First-principles data

ZnRuCs₂C₆N₆ (space group Fm3̄m) by TASK → electron band mass 1.57 m_e
Al₃BP₃Sb (space group Amm2) by TASK → electron band mass 0.37 m_e
KGaSe2 (space group I-42d) by LDA → electron band mass 0.25 m_e
MgGa₂Se₄ (magnesium gallium selenide) (space group P4̄2m) by LDA → electron band mass 0.15 m_e